Calculated properties

rev-vdW-DF2//r²SCAN+rVV10 predicts that the reaction Ru(EtCp)(dmpd) → Ru(EtCp)* + dmpd* (Ru(EtCp)(dmpd) = (2,4-dimethylpentadienyl)(ethylcyclopentadienyl)ruthenium) on bare copper(111) (0.88 nm² cell) (remark: not checked against measurements) has a reaction energy (from the separated reactants to the adsorbed products, with the surface annealed) of 0.21 eV.

RPBE//rev-vdW-DF2 predicts that AlF adsorbate on Al$_3$Ta(110), Al-terminated (remark: the same calculation in rev-vdW-DF2 missed its lab check) has an adsorption energy (negative if bound) of -1.17 eV and a formation energy (against Al(s), HF(g) and H2(g)) of -1.12 eV.

RPBE//rev-vdW-DF2 gives AlH$_2$(CH$_3$) adsorbed on the Al/Sc-terminated Al$_3$Sc(111) surface (remark: the same calculation in rev-vdW-DF2 missed its lab check on binding energies; some starts fell apart, so it may be short-lived) a harmonic free energy of adsorption at 10 Pa (200 °C) of -0.16 eV, a harmonic free energy of adsorption at 10 Pa (300 °C) of 0.09 eV and a harmonic free energy of adsorption at 10 Pa (400 °C) of 0.35 eV.

RPBE//r²SCAN+rVV10 gives the reaction Ga(SCH3)2* + F* + CH3SH(g) → Ga(SCH3)3* + HF(g) at a top Ga atom (originally bonded to 3 F and 2 O) on fluorinated beta-Ga$_2$O$_3$(010), 11.6 F/nm² (1.37 nm² cell) (remark: not checked against measurements; a state may be metastable; the surface is metastable, as it has a lower form) a reaction energy of the ligand's uptake of 0.87 eV.

PBEsol on rescaled r²SCAN geometries gives a free-standing 2.95 nm thick (110) film of RuAl in Pm$\bar{3}$m (14 atomic layers, with 7.9 H atoms/nm² adsorbed in an ordered layer on the top face, 300 K, current along [001]) (remark: not checked against measurements; a slightly lower magnetic state may exist) a ballistic conductance per width of 43.9 G₀/nm, a ballistic conductance per cross-sectional area of 1.15 ×10¹⁵ S/m², a ratio to the bulk's ballistic conductance per area of 0.901 and a ratio to the bulk's conductivity (at the same constant relaxation time) of 0.761.

r²SCAN-D4//ωB97X-D3(BJ) gives the gas-phase dissociative ionization e⁻ + Zr(OEt) → Zr + OEt⁺ (rearranged) + 2 e⁻ (remark: not checked against measurements; an atom's spin-orbit lowering may be too small) a thermochemical threshold energy at 0 K of 11.12 eV.

r²SCAN-D4/SMD//B3LYP-D4 predicts that H$_3$O⁺-mediated hydrolysis of the Si–C bond of the SiC or SiCO model cluster SiF$_3$-CH(SiH$_3$)$_2$ in water (3 further explicit waters, etchant at 1 mol/L, associative path) (remark: this method missed its lab check; probably too high, as the hydronium must stay beside the bond) has a Gibbs energy barrier at 25 °C (largest rise from the reactants or any minimum reached first) of 173.7 kJ/mol and a log10 of the Eyring rate per bond in s⁻¹ (25 °C, 1 mol/L of etchant) of -17.6.

a collision-limit estimate on r²SCAN-D4//PBE0-D3(BJ) gives the gas-phase reaction TaF2Cl3 → TaFCl3 + F (remark: not checked against measurements) a log10 of an upper bound on the high-pressure rate constant in s⁻¹ (200 °C) of -42.4, a log10 of an upper bound on the high-pressure rate constant in s⁻¹ (300 °C) of -31.8 and a log10 of an upper bound on the high-pressure rate constant in s⁻¹ (400 °C) of -24.4.

r2SCAN meta-GGA predicts that an interstitial O2 molecule in amorphous In-Ga oxide (In:Ga = 2:1) (charge -2, as a peroxide ion, with O bonded to Ga at 2.27 Å, In at 2.30 Å, In at 2.32 Å, and O bonded to In at 2.19 Å, In at 2.24 Å) (remark: a learned potential made the glass) has a O-O bond length of 1.475 Å, a highest harmonic wavenumber of the defect's atoms, with the host held of 881 cm-1 and a mean Bader charge of that O of -0.70 e.

RPBE on rescaled r²SCAN geometries gives a free-standing 0.87 nm diameter [0001] nanowire of WC in P$\bar{6}$m2 (16 atoms per repeat, as W8C8) (remark: this method missed its lab check on elements' work functions) a work function of 4.73 eV.

r2SCAN meta-GGA predicts that wurtzite GaN with 8.33% B on the cation sublattice (stress-free, one quasi-random Ga44B4N48 cell) (remark: not checked against measurements) has a static permittivity perpendicular to c (at fixed strain) of 9.81 and a static permittivity along c (at fixed strain) of 11.04.

DFT-LDA predicts that wurtzite Al$_{0.75}$Sc$_{0.25}$N with 4.17% Mg on the cation sublattice and 4.17% O on the anion sublattice (stress-free, one quasi-random Al34Sc12Mg2N46O2 cell, uniform polarization reversal through the layered hexagonal structure) has a spontaneous polarization (half the charge switched along c) of 113.6 μC/cm².

rev-vdW-DF2 with HSE06 band edges predicts that Nb on C's site in 3C-SiC in F-43m (with the pure elements as reservoirs) (remark: not converged with the cell's size; not checked against measurements) has a formation energy with Fermi level in mid gap of 7.34 eV and a most stable charge with Fermi level in mid gap of 1 e.

PBEsol ΔSCF on r²SCAN+rVV10 geometries predicts that a C atom (in a molecule with no bond to the surface; bonded to 3 F and C) of intact adsorbed CF3COOH on OH-terminated α-cristobalite SiO$_2$(101) bearing 4.9 single Si–OH groups per square nanometer (coverage 0.61 per nm²) (remark: its lab check passed, but had no case like this) has a core-level C 1s binding energy (from the vacuum level of the adsorbate-free surface, calibrated to one measured line) of 298.37 eV.

PBEsol on r²SCAN+rVV10 geometries gives the perovskite compound BiAlO$_3$ (stress-free, space group R3c, pseudocubic axes a ≤ b ≤ c) (remark: not checked against measurements) a mean Born effective charge of O along a of -2.66 e, a mean Born effective charge of O along b of -2.66 e and a mean Born effective charge of O along c of -2.66 e.

LAK on r²SCAN geometries gives a Zn atom (bonded to 4 O at 1.92 to 2.10 Å) in amorphous 4:2:3 indium-gallium-zinc oxide (defect-free, quenched sample 2) (remark: such values missed their lab check; a learned potential made the glass) a quadrupole coupling C_Q of ⁶⁷Zn of 28.1 MHz.